Simulation summary

GAM predicts that a neutral O vacancy in Ca3InO (Pm-3m) (35-atom cell) has an electronic density of states near the Fermi level (within about 0.4 eV) of 0.540 states/eV per atom.

r2SCAN predicts that I substituting for Cl (site 1 of 3) in CsCaMnCl6 (C2) (1 in 18) has a calculated largest E$_{g}$ near the Fermi energy of 1.662 eV and a calculated gap between the highest occupied and lowest unoccupied levels of 0.720 eV.

vdW-DF3-opt2 predicts that a 2D sheet of orthorhombic WReS$_{4}$ (Pmmn, #59) (2-layer stack) has a cleaving energy of 0.4 J m⁻².

PBEsol predicts that a Pd$_{Pt}$ center in rhombohedral RhPt$_{3}$Al$_{4}$ (R3, #146) (sublattice concentration 1/12) has an energy of substitution of 0.2 eV.

PBEsol predicts that the hexagonal Mg$_{2}$Ga(0001) surface (P6$_{3}$/mmc, #194) (14.4 Å thick layer) has an electron work function of 3.8 eV.

HSE06 gives a W$_{Nb}$ center in tetragonal NbMo$_{7}$ (P4/mmm, #123) (sublattice concentration 1/4) (remark: doubtful: it includes the strain energy of another functional's geometry) an energy of substitution of 0.4 eV.

PBEsol predicts that a neutral H$_{i}$ center in tetragonal Sr$_{3}$BiS$_{4}$ (I4/mmm, #139) (pure-element reservoirs, 32-atom supercell) (remark: doubtful) has a formation energy E$_{f}$ of 0.2 eV.

PBEsol gives monoclinic B$_{5}$P$_{2}$AsSb$_{2}$ (C2, #5) a volume of 14 Å³/atom.